Computed values

We ran r2SCAN on cubic Cu3B7O13Cl boracite and found that its magnetization M is 0.00 μB/atom.
When Cu4FeGe2S7 (space group C2) is calculated with r²SCAN and PBEsol+U, the maximum longitudinal piezoelectric coefficient e33* is 0.06 C/m², the largest longitudinal piezoelectric charge coefficient is 0.5 pC/N, the maximum shear piezoelectric response d_shear is 0.8 pC/N, the hydrostatic piezoelectric strain coefficient (magnitude) is 0.5 pC/N, the longitudinal g_max is 3.8 mV m/N and the maximum piezoelectric coupling k² for the thickness mode is 0.0 %.
When holes in Pb5Zr4TiO15 (space group Cm) is calculated with r²SCAN with spin–orbit coupling, the 600 K Seebeck coefficient when doped to 1e+18 carriers per cubic centimeter is 651 uV/K, the 600 K Seebeck coefficient when doped to 1e+19 carriers per cubic centimeter is 454 uV/K, the 600 K Seebeck coefficient when doped to 1e+20 carriers per cubic centimeter is 263 uV/K and the 600 K Seebeck coefficient when doped to 1e+21 carriers per cubic centimeter is 109 uV/K.
When holes in the valence band of LuHCl (space group R-3m) is calculated with r²SCAN with spin–orbit coupling (remark: The undoped crystal's own electrons and holes change the coefficient by 10 μV/K or more up to 10²⁰ per cm³ at 300 K, up to 10²⁰ at 600 K and up to 10²⁰ at 900 K, and the second set's often at heavier doping and lower temperature too. Those values, of which some even have their sign reversed, hang on the overlap, and on giving electrons and holes the same relaxation time. r2SCAN can close a real gap. HSE06 gives these bands no gap), the 300 K Seebeck coefficient when doped to 1e+18 carriers per cubic centimeter is -23 uV/K, the 300 K Seebeck coefficient when doped to 1e+19 carriers per cubic centimeter is -23 uV/K, the 300 K Seebeck coefficient when doped to 1e+20 carriers per cubic centimeter is -22 uV/K and the 300 K Seebeck coefficient when doped to 1e+21 carriers per cubic centimeter is 7 uV/K.
When BaBiF7 (space group Pa-3) is calculated with r2SCAN, the per-axis rms displacement of Ba atoms from equilibrium at 0 K is 0.040 Å, the per-axis rms displacement of Bi atoms from equilibrium at 0 K is 0.031 Å and the per-axis rms displacement of F atoms from equilibrium at 0 K is 0.067 Å.
When SmZn12 (space group I4/mmm) is calculated with r2SCAN, the average self-force constant of Sm is 122 N/m and the average self-force constant of Zn is 81 N/m.
We ran HSE06 with spin–orbit coupling on holes in BiInS3 (space group P21/m) and found that its 900 K Seebeck coefficient when doped to 1e+18 carriers per cubic centimeter is 755 uV/K, its 900 K Seebeck coefficient when doped to 1e+19 carriers per cubic centimeter is 560 uV/K, its 900 K Seebeck coefficient when doped to 1e+20 carriers per cubic centimeter is 362 uV/K and its 900 K Seebeck coefficient when doped to 1e+21 carriers per cubic centimeter is 166 uV/K.
We ran r²SCAN+rVV10 on Cs2Nb3O5Cl7 (space group C2/c) (at 300 K) and found that its median phonon mean free path for heat conduction is 1.6 nm, its median group velocity vg of the heat carriers is 2.2 km s⁻¹ and its thermal-conductivity-weighted median phonon lifetime is 0.74 ps.
When Ag3VS4 (space group Pmn21) is calculated with HSE06 with spin–orbit coupling, the relaxation-time-normalized electrical conductivity of the undoped crystal parallel to the a axis at 900 K is 0.0022 ×10¹⁸ per Ω m s, the undoped electrical conductivity over relaxation time along the b axis at 900 K is 0.0017 ×10¹⁸ per Ω m s and the σcc/τ at zero doping and T = 900 K is 0.0025 ×10¹⁸ per Ω m s.
When calcium sulphite (space group P21/c) (temperature: 300 K) is calculated with r2SCAN, the upper cut-off frequency enclosing 50% of the integrated spectral thermal conductivity κ(ω) for 100 nm grains is 85 cm^-1 and the upper cut-off frequency enclosing 90% of the integrated spectral thermal conductivity κ(ω) for 100 nm grains is 194 cm^-1.
When holes in the valence band of potassium lithium yttrium fluoride (space group P21/c) is calculated with HSE06 with spin–orbit coupling (remark: The holes are so heavy that they may hop rather than move in bands, which the calculation assumes), the max. power factor/τ (T = 300 K) is 12 ×10¹⁰ W/(m K² s), the max. power factor/τ (T = 600 K) is 11 ×10¹⁰ W/(m K² s) and the max. power factor/τ (T = 900 K) is 9.4 ×10¹⁰ W/(m K² s).
Experimentally, BaAl2Si2O8 (P21/c) has a refractive index of 1.5824 (paracelsian, at 589 nm). Experimentally, BaAl2Si2O8 (celsian, C2/c) has a size of the birefringence of 0.01 (at 589 nm). We ran r2SCAN on BaAl2Si2O8 (space group P21/c) and found that its ion-clamped dielectric constant is 2.52, its vibrational part of the static dielectric constant is 3.91, its optical index n is 1.59, its birefringence is 0.015, its reflectance in the transparent region below the gap is 0.051 and its αe is 15.0 Å³ per formula unit.
We ran PBEsol with spin–orbit coupling on Ta3Ga2 (space group P4/mbm) and found that its high-energy cut-off of the phonon spectrum is 39 meV.
When FeGa2(PO4)3 (space group C2) is calculated with r²SCAN+U, the calculated Eg (nonpolar reference) is 3.23 eV.
We ran r²SCAN with spin–orbit coupling on holes in the valence band of CdSb-type zinc monoarsenide (remark: The undoped crystal's own electrons and holes change the coefficient by 10 μV/K or more up to 10¹⁸ per cm³ at 600 K and up to 10¹⁹ at 900 K, and the second set's often at heavier doping and lower temperature too. Those values hang on the gap, and on giving electrons and holes the same relaxation time. r2SCAN usually makes a gap too narrow. HSE06 gives these bands a gap of 0.90 eV) and found that its 900 K Seebeck coefficient when doped to 1e+18 carriers per cubic centimeter is 17 uV/K, its 900 K Seebeck coefficient when doped to 1e+19 carriers per cubic centimeter is 330 uV/K, its 900 K Seebeck coefficient when doped to 1e+20 carriers per cubic centimeter is 184 uV/K and its 900 K Seebeck coefficient when doped to 1e+21 carriers per cubic centimeter is 72 uV/K.
We ran r2SCAN on Bi3CuO6 (space group P2/m) and found that its centre of the most intense infrared absorption band is 449 cm^-1, its IR intensity of the most intense mode is 1432 km/mol, its total IR intensity is 8726 km/mol and its highest polar LO phonon frequency is 616 cm^-1.